Calculated properties

DFT-HSE06 run on GeHgLi₂Se₄ (I4̄2m) finished: theoretical direct band gap = 1.91 eV, volumetric mass density = 5.08 g/cm³, decomposition energy (negative if stable) = -2 meV/atom [expt.: GeHgLi2Se4 (orthorhombic, Pmn21): band gap = 2.27 eV, density = 5.119 g/cm³ (calculated from X-ray cell)]
DFT-HSE06 run on zinc germanium diarsenide (ZnGeAs₂) (P4̄m2) finished: theoretical direct band gap = 0.19 eV, volumetric mass density = 5.26 g/cm³, decomposition energy (negative if stable) = 30 meV/atom [expt.: ZnGeAs2 (chalcopyrite, I-42d): band gap = 1.15 eV (at Γ), density = 5.32 g/cm³]
DFT-HSE06 run on InO₃Ta (R3̄) finished: theoretical direct band gap = 3.03 eV, volumetric mass density = 6.07 g/cm³
optB86b-vdW run on B₂KNbO₆ (Cm) finished: theoretical direct band gap = 3.77 eV
r²SCAN+rVV10 run on silver monoiodide (AgI) (P6₃/mmc) finished: theoretical direct band gap = 1.55 eV [expt.: AgI (wurtzite, P63mc): band gap = 2.8 eV (300 K)]
DFT-HSE06 run on strontium thiocyanate (Sr(SCN)₂) (C2/m) finished: theoretical direct band gap = 4.41 eV
r²SCAN+rVV10 run on cadmium zirconate (CdZrO₃) (Pnma) finished: theoretical direct band gap = 3.23 eV
DFT-r2SCAN run on Ca₂H₆Os (P3̄m1) finished: theoretical direct band gap = 2.36 eV
DFT-HSE06 run on Cd2(O2)F2 (P21/c) finished: theoretical direct band gap = 3.04 eV
DFT-HSE06 run on Li3AgCr2O8 (C2) finished: theoretical direct band gap = 2.86 eV
DFT-r2SCAN run on CdZnGe2O6 (R-3) finished: theoretical direct band gap = 2.82 eV
DFT-HSE06 run on Cs₂CN₂HCl (Pnma) finished: theoretical direct band gap = 5.13 eV